GW (G₀W₀@r2SCAN) run on ordered Sn0.5Ge0.5Se2 (P222_1, #17), 4/4 superlattice finished: computed energy gap = 2.62 eV
DFT (PBEsol) run on HfTiAs (I4/mmm, #139), 1/1 superlattice finished: computed energy gap = 0.00 eV
HSE06 hybrid DFT run on Li2Cd2Ag (P4/m), 1 + 1 superlattice finished: computed energy gap = 0.00 eV
PBEsol+DMFT run on CrMnAsP (P21), 2 + 2 superlattice finished: computed energy gap = 0.00 eV
r2SCAN meta-GGA run on ZnSnTe2 (R-3m), 2 + 2 superlattice finished: computed energy gap = 0.00 eV
r2SCAN meta-GGA run on Zr2PdAuGa2 (P-6m2), 1 + 1 superlattice finished: computed energy gap = 0.00 eV
HSE12 run on AlSiP (P3m1) finished: computed energy gap = 1.87 eV
M08-SO run on BaSrCd2Bi2H2 (P4mm, #99), 1/1 superlattice finished: computed energy gap = 2.63 eV
HISS+SOC run on ZrSnS2TeSe (Pm), 2 + 2 superlattice finished: computed energy gap = 0.00 eV
HSE06 hybrid DFT run on Hf2Ti2In2AlGa (Pmm2), 1 + 1 superlattice finished: computed energy gap = 0.00 eV
HSE06 hybrid DFT run on InAl2NAsP (Pc), 2 + 2 superlattice finished: computed energy gap = 0.36 eV
HISS run on Au2MnRhS4 (P2/c, #13), 2/2 superlattice (remark: doubtful: the cell isn't fully relaxed) finished: computed energy gap = 0.00 eV